First-principles data

Bi3FeMo2O12 [C2/c] was studied in HSE06, on the structure from r2SCAN+U, of the electrons alone, at long wavelengths, where its linear birefringence equals 0.097 and its refractive index n equals 2.259.

Within r2SCANh, of the electrons alone, at long wavelengths, Ti2PoO6 [C2] is found to have a linear birefringence of 0.058 and a refractive index n of 2.392.

Within PBE0, of the electrons alone, at long wavelengths, ReErO5 [C2221] is found to have a linear birefringence of 0.030 and a refractive index n of 1.761.

Within r2SCAN, of the electrons alone, at long wavelengths, K7BaHfNb7O24 [R3m] is found to have a linear birefringence of 0.061 and a refractive index n of 2.185.

Within r2SCAN, of the electrons alone, at long wavelengths, Ti2GaLiO6 [P-31m] is found to have a linear birefringence of 0.315 and a refractive index n of 2.333.

SnLuCsS4 [P-1] was studied in HSEsol, of the electrons alone, at long wavelengths, where its linear birefringence equals 0.409 and its refractive index n equals 2.117.

Ca2SiO3CN2 [P-62m] was studied in PBE0, of the electrons alone, at long wavelengths, where its linear birefringence equals 0.211 and its refractive index n equals 1.665.

Within HSE06, of the electrons alone, at long wavelengths, LiCuGe2Te3 [Cm] is found to have a linear birefringence of 0.734 and a refractive index n of 4.265.

Within PBE0, of the electrons alone, at long wavelengths, Ba3Si6O6(CN2)3N4 [P3] is found to have a linear birefringence of 0.220 and a refractive index n of 1.715.